1. Y₂PdCuAl₄ (Amm2, orthorhombic), Zn_Al center (12-fold site), site fraction 1/16: r2SCAN meta-GGA average DOS within approximately ±0.4 eV of the Fermi level 0.334 states/eV per atom